formula  space group  case  method  remark  result
Zr₂CoNiBi₂ intermetallic  P4̄m2  -  HSE06 hybrid DFT  -  computed band gap 0.00 eV
Ir₈Rh intermetallic  -  (100)-oriented slab, thickness ≈ 8 Å, indexed as {110} in the underlying cubic cell  PBEsol+DMFT  -  largest persistent d-electron local moment in the paramagnet 0.094 Bohr magnetons; largest instantaneous d-shell magnetic moment 1.280 Bohr magnetons; quasiparticle mass enhancement factor m*/m_b 1.019
CrIn₂SbO₈  Cmmm  -  r2SCAN+rVV10  -  maximum atom-resolved spin moment 1.077 Bohr magnetons
NiCu2Al  I-4m2  (100) surface, 3.6 Å film  DFT (PBEsol)  -  workfunction 4.53 eV
H6AsNO4  I-42d  Sn substituting for As, 1 in 4  r2SCAN+D3(BJ)  doubtful: the cell's symmetry or starting geometry may have kept it from a lower structure  maximum atom-resolved spin moment 0.184 Bohr magnetons
RuIr3  I4/mmm  Pt substituting for Ir (site 2 of 2), 1 in 24  r2SCAN meta-GGA  -  density of states within about 0.4 eV of the Fermi energy 0.871 states/eV per atom
GdMn2Si2  I4/mmm  (100) surface, 3.9 Å film  PET-OMat-S (machine-learned potential)  -  surface energy σ 2.43 J/m²
PtPd₃Te₄Se₄  Cm  -  rev-vdW-DF2  -  computed band gap 0.00 eV
rubidium selenide Rb₂Se₅  C2/m  (010) surface plane, 12.7 Å slab  DFT (PBEsol)  -  surface energy σ 0.27 J/m²
Sc2InS  -  (11-20) film, about 9 Å thick (on the ordered crystal's own axes), with O for the outermost S  DFT (PBEsol)  -  density of states within about 0.2 eV of the Fermi energy 0.706 states/eV per atom
zirconium titanium nitride ZrTi₅N  Cm  -  r2SCAN meta-GGA  -  density of states within about 0.4 eV of the Fermi energy 0.898 states/eV per atom; Zr₆N–Ti₆N mixing energy (P3̄1m endmembers as reference) 27.49 meV atom⁻¹
Ta₆WMo intermetallic  I4/mmm  (100) surface plane, 11.4 Å slab  SOGGA  -  computed band gap 0.00 eV
YbNiGa intermetallic  Pnma  (001) surface plane, 14.7 Å slab  HSEsol  doubtful: it includes the strain energy of another functional's geometry  surface energy σ 1.25 J/m²
InAl₃AsSb₃ (010) surface  Cm  8.7 Å slab  HSEsol  -  computed E_g^dir 1.758 eV
SrPtTeO₆ (112̄0) surface  P312  5.2 Å slab  r2SCAN meta-GGA  -  computed band gap 0.19 eV
TiRu₃Al₂ intermetallic  -  (010)-oriented slab, ~13 Å thick ({110} of the parent cubic lattice), outermost Al replaced by Ag  DFT-LDA  -  workfunction 5.07 eV
Y₈Pt₃PSe₄  R3̄m  neutral Y vacancy defect (next to 3 Pt and 3 Se), 32 atoms per supercell  DFT (PBEsol)  -  average nearest-neighbor outward relaxation at the defect site -0.381 Å; maximum change in position of a host atom 0.671 Å
LaSnSbO₆  P3̄1m  -  DFT (PBEsol)  -  E_form -2.22 eV per atom
vanadium nitride V₄N₅  I4/m  -  r2SCAN meta-GGA  -  cell volume per atom 9.0 Å³ per atom
SrTl₃ intermetallic  Pm3̄m  (111) surface plane, 16.9 Å slab  HSE06 hybrid DFT  doubtful: the cells may differ in a second way, such as a distortion that only some of them made, so their differences needn't come from the stated change  density of states within about 0.2 eV of the Fermi energy 0.563 states/eV per atom
Cu₃AsTe₄  I4̄2m  neutral As vacancy defect, 32-atom simulation cell, with respect to the elemental phases  HSE06 hybrid DFT  doubtful: it includes the strain energy of another functional's geometry  defect formation energy 2.29 eV
In4P3Sb  P1  neutral In vacancy (site 2 of 4), 32-atom cell, from the pure elements  DFT (PBEsol)  -  defect formation energy 2.03 eV
Be₂Hf intermetallic  P6/mmm  neutral Be vacancy defect, 36-atom simulation cell, Hf-rich chemical potentials  PET-MAD-S 1.6 (machine-learned potential)  -  defect formation energy 1.34 eV
FeRh₂In intermetallic  Fm3̄m  (110) surface plane, 6.5 Å slab  PBEsol+DMFT  -  largest persistent d-electron local moment in the paramagnet 3.029 Bohr magnetons; largest instantaneous d-shell magnetic moment 3.156 Bohr magnetons